First-principles data

At the HSE06+SOC level, free holes in orthorhombic BaCaGa<sub>4</sub>O<sub>8</sub> in Imm2, orthorhombic shows a S (600 K, doping 1e+18 cm⁻³) of 773 μV/K, a S (600 K, doping 1e+19 cm⁻³) of 574 μV/K, a S (600 K, doping 1e+20 cm⁻³) of 378 μV/K and a S (600 K, doping 1e+21 cm⁻³) of 191 μV/K.
At the DFT-r2SCAN level, tetragonal Ca<sub>4</sub>AsPO in I4mm, tetragonal shows a Fröhlich coupling constant α for electrons of 1.25, a polaronic binding energy of a conduction electron of 45 meV, an electron-polaron mass m<sub>pol</sub> of 0.41 m0, a hole polaron coupling constant (Froehlich alpha) of 1.83, a hole polaron binding energy of 66 meV and an effective mass of the hole polaron of 1.2 m0.
At the r²SCAN+rVV10 level, monoclinic SrBiCuSe<sub>3</sub> in P2<sub>1</sub>/m, monoclinic (at T = 300 K) shows a 50% thermal conductivity accumulation frequency of 28 cm-1 and a 90% thermal conductivity accumulation frequency of 87 cm-1.
According to DFT-r2SCAN, BaRu2P2 in I4/mmm has a superconducting critical temperature T<sub>c</sub> at μ* = 0.10 of 0.00 K and a superconducting critical temperature T<sub>c</sub> at μ* = 0.16 of 0.00 K.
According to DFT-r2SCAN, monoclinic Cu<sub>2</sub>MgSiSe<sub>3</sub>S in Cm, monoclinic has a frequency-pressure slope of the highest phonon mode of 8.0 cm-1/GPa, a Gruneisen parameter of the highest phonon mode of 1.21, a minimum phonon Gruneisen parameter with a low-frequency cutoff of 50 cm-1 of -1.8 and a bulk modulus (K) of 70 GPa.
According to DFT-r2SCAN, orthorhombic Ca<sub>2</sub>NbO<sub>3</sub>N in Cmc2<sub>1</sub>, orthorhombic (at T = 600 K) has a median MFP of heat-carrying phonons of 18 nm, a median group velocity of heat-carrying phonons of 3.5 km s⁻¹ and a thermal-conductivity-weighted median phonon lifetime of 4.9 ps.
According to r²SCAN+U, monoclinic Y<sub>2</sub>W<sub>2</sub>O<sub>7</sub> in C2/m, monoclinic has a mean vibrational wavenumber of the Y sublattice of 168 cm-1, a mean vibrational wavenumber of the W sublattice of 172 cm-1 and a mean vibrational wavenumber of the O sublattice of 438 cm-1.
At the HSE06+SOC level, negative charge carriers (e⁻) in triclinic P<sub>2</sub>S<sub>7</sub> in P-1, triclinic shows a S (600 K, doping 1e+18 cm⁻³) of -662 μV/K, a S (600 K, doping 1e+19 cm⁻³) of -464 μV/K, a S (600 K, doping 1e+20 cm⁻³) of -268 μV/K and a S (600 K, doping 1e+21 cm⁻³) of -104 μV/K.
According to DFT-r2SCAN, cubic MnInCr<sub>4</sub>Se<sub>8</sub> in F-43m, cubic (at T = 600 K) has a 50% thermal conductivity accumulation frequency of 43 cm-1 and a 90% thermal conductivity accumulation frequency of 104 cm-1.
According to r²SCAN+rVV10, monoclinic K<sub>2</sub>NaBP<sub>2</sub> in C2/m, monoclinic has an rms displacement of B along the a axis at 298 K of 0.146 Å, an rms displacement u<sub>rms</sub> of B along [010] at T = 298 K of 0.122 Å, an rms displacement of B along c at 298 K of 0.129 Å, an rms displacement of P along the a axis at 298 K of 0.155 Å, an rms displacement u<sub>rms</sub> of P along [010] at T = 298 K of 0.157 Å and an rms displacement of P along c at 298 K of 0.141 Å.
According to DFT-r2SCAN, orthorhombic RbSF<sub>5</sub> in Pnma, orthorhombic (remark: without LO-TO splitting) has a highest Γ-point phonon frequency of 783 cm-1.
At the DFT-r2SCAN level, Mn3Pt in P-4m2 shows a mean vibrational wavenumber of the Mn sublattice of 185 cm-1 and a mean vibrational wavenumber of the Pt sublattice of 105 cm-1.
According to DFT-HSE06, selenate jarosite KFe<sub>3</sub>(SeO<sub>4</sub>)<sub>2</sub>(OH)<sub>6</sub> has an ion-clamped dielectric constant of 3.24, a refractive index (RI) of 1.80, a Δn of 0.076, a normal-incidence reflectivity from ε<sub>∞</sub> of 0.082 and an electronic part of the polarisability (α<sub>el</sub>) of 28.5 Å³ per formula unit.
At the DFT-r2SCAN level, NbIr3 in Pm-3m (at 600 K) (remark: metallic, and in good metals electrons carry most of the heat; by r2SCAN, their part is 94 W/(m K) at 300 K; the lattice part leaves out scattering by electrons, so may be too high) shows a lattice thermal conductivity κ<sub>L</sub> of 13 W m⁻¹ K⁻¹, an isotope-pure lattice thermal conductivity (LTC) of 13 W m⁻¹ K⁻¹, a lattice thermal conductivity at a crystallite size of 100 nm of 10 W m⁻¹ K⁻¹, a lattice heat diffusivity of 4.6 mm²/s, an isochoric volumetric heat capacity of 2.76 MJ/(m³ K) and a heat-capacity-weighted anharmonic phonon linewidth as a percentage of frequency of 0.62.
At the DFT-r2SCAN level, monoclinic Li<sub>2</sub>CoGeS<sub>4</sub> in Pc, monoclinic shows a nearest-neighbour Ge–S distance of 2.22 Å, a nearest-neighbour Co–S distance of 2.28 Å and a nearest-neighbour Li–S distance of 2.40 Å.
According to DFT-r2SCAN, CaMg2WO6 in R3 has a Raman shift Δν̃ of the most intense peak of 797 cm-1, a percentage share of the strongest Raman line in the spectrum's area of 37, a scattering efficiency of the strongest Raman-active phonon of 220 ×10⁻⁹ per cm per sr, a Raman scattering efficiency dS/dΩ summed over all modes of 610 ×10⁻⁹ per cm per sr and an average electronic dielectric constant of 3.83.